Computed values

reactant complex of the gas-phase protolysis TaHCp2(OH)2 + H2O → TaCp2(OH)3 + H2, singlet | ωB97X-D3(BJ) | ΔS(298 K, 1 bar) relative to separated reactants: -135.9 J/(mol K) | sum of Hirshfeld atomic charges Σq over the fragment from reactant 1: 0.07 e
non-crystalline Ga-Zn oxide of metal composition Ga:Zn = 1:2, Zn atom (bonded to 4 O at 1.86 to 2.28 Å), defect-free, quenched sample 3 | r²SCAN (remark: such values missed their lab check; a learned potential made the glass) | ⁶⁷Zn quadrupole coupling constant (C_Q): 36.7 MHz | electric-field-gradient (EFG) asymmetry η: 0.82
deposition of ZrSi2(s) from ZrCl4(g) and 4 SiH3N(CH3)2(g), releasing 4 CH3NCH2(g), 2 SiCl2(g) and 8 H2(g) | optB88-vdW//rev-vdW-DF2 (remark: this method missed its lab check, putting depositions too far uphill) | E_elec(products) − E_elec(reactants): 9.04 eV | Gibbs free energy of reaction at 200 °C and 1 bar partial pressure of each gas: 2.62 eV | Gibbs free energy of reaction at 300 °C and 1 bar partial pressure of each gas: 1.50 eV | Gibbs free energy of reaction at 400 °C and 1 bar partial pressure of each gas: 0.36 eV
MFM capacitor of tetragonal (P4mm) PbZr0.5Ti0.5O3 (001) with its Co-terminated CoAl(001) top and bottom electrodes shorted, 16 cation planes thick, ending in (Zr,Ti)O2 below and PbO above, ordered alloy, CsCl-type CoAl strained to fit the film, abrupt single-domain model, polarized away from the top interface | RPBE on r2SCAN+rVV10 geometries (remark: not checked against measurements; sensitive to spin; a band edge is near the Fermi level in r2SCAN+rVV10, so carriers may spill into the film) | out-of-plane electric field E_film (negative if opposed to the polarization P): -4.1 MV/cm
CH3CH adsorbed on Al/Ru-terminated RuAl(110) | rev-vdW-DF2 (remark: some starts fell apart, so it may be short-lived) | closest C(ads)–Ru(surf) contact: 2.06 Å | closest C(ads)–Al(surf) contact: 2.21 Å | closest H(ads)–Ru(surf) contact: 1.88 Å | d_max(C-H) within the adsorbate: 1.20 Å | adsorbate C–C bond length: 1.50 Å
α-cristobalite SiO2(101) surface with 4.9 single silanol groups per nm², band of the Si-O stretch of OH bonded to Si (one mode per cell) at the reacting site before the step O-HfCl(OH)2* + H2O → O-Hf(OH)3* + HCl (earlier: HfCl4 binds at O-H and loses Cl as HCl, then H2O replaces the grafted group's Cl with OH, releasing HCl (twice)), 1.6 nm² cell | GGA-PBEsol (remark: not checked against measurements) | IIR per cell (E ⊥ surface): 40 km/mol
erbium-doped HfO2 in the polar Pca2_1 phase, Er on 6.25% of cation sites with compensating V_O on 1.56% of O sites, (111) film at +2% biaxial strain, one quasi-random Hf30Er2O63 cell, uniform polarization reversal with oxygen crossing the cation planes, through Pbcm | GGA-PBEsol (remark: not checked against measurements) | ferroelectric switching energy barrier: 175.1 meV per formula unit | E_reversed − E_initial (dopants fixed in place): -3.1 meV per formula unit | half of the polarisation reversal 2P_s along the c-axis: 70.1 μC cm⁻²
gas-phase protonolysis CrO2Cl2 + HN(CH3)2 → CrO2(N(CH3)2)Cl + HCl | ωB97M-V//ωB97X-D3(BJ) (remark: this method missed its lab check on transition metals' reaction enthalpies) | H(products) − H(reactants) at 298 K: -26.6 kJ/mol | Gibbs free energy change for the reaction at 100 °C and 1 bar: -19.6 kJ/mol | Gibbs free energy change for the reaction at 200 °C and 1 bar: -17.4 kJ/mol | Gibbs free energy change for the reaction at 300 °C and 1 bar: -15.3 kJ/mol | Gibbs free energy change for the reaction at 400 °C and 1 bar: -13.3 kJ/mol